DFT results

DFT-PBEsol gives LuO2 (#71) a lowest zone-center optical phonon frequency (negative if imaginary) of -117.2 cm^-1.
DFT (r2SCAN) predicts that Al3W3NbTa2Ti3 (#44) has a calculated density of 10.40 g/cm³, a mean distance to the closest neighbouring atom of 2.766 angstrom, a lattice parameter a of 4.523 angstrom, a unit-cell edge length b of 13.57 angstrom, a cell parameter along the c axis of 6.403 angstrom and an average distance from Nb to its 8 nearest neighbors of 2.771 angstrom.
HSE06+D3 predicts that H2HgF4 (#12) (external pressure of 1.5 GPa) (remark: doubtful: two programs disagree under rVV10) has a calculated direct gap Eg,dir of 4.581 eV.
MACE-MPA-0 (machine-learned potential) gives PdBaSiGe2 (#107) ((100) plane strained biaxially by +2%) a V/N of 22.2 A^3/atom.
DFT (LDA) gives LaSeO3Cl (#11) (remark: doubtful) a hole effective mass mh* harmonically averaged over directions of 2.720 m_e.
PET-OMAD-S+D3(BJ) (machine-learned potential) gives Au2ZnSnS4 (I-42m) a V/N of 21.5 A^3/atom.
hybrid DFT (HSE06) gives Mn2Zr (#139) (remark: without LO-TO splitting) a highest phonon wavenumber at q = 0 (without LO–TO splitting) of 300 cm^-1.
MACE-MPA-0 (machine-learned potential) gives ZnCa3O4 (#65) (uniaxial strain ∥ [001]: -2.4%) a V/N of 13.1 A^3/atom.
SevenNet-0+D3(BJ) (machine-learned potential) gives LiSr2BiO (P4/mmm) a lowest zone-center optical phonon frequency (negative if imaginary) of -45.81 cm^-1.
GW (G0W0 from r2SCAN) gives SnZrHfS6 (#8) ((001) plane strained biaxially by +2%) a calculated direct gap Eg,dir of 2.010 eV.
SCAN+rVV10 gives lithium thioantimonate (#215) ((001) plane strained biaxially by +0.5%) a calculated E_gap of 1.44 eV.
DFT (r2SCAN) predicts that Ba4SrO5 (I4/m) (+2.25% shear strain between [110] and [001]) has a mean distance to the closest neighbouring atom of 2.665 angstrom, a distance from oxygen to the closest atom in its first coordination shell of 2.610 angstrom and a first-shell O bond distance (max.) of 2.880 angstrom.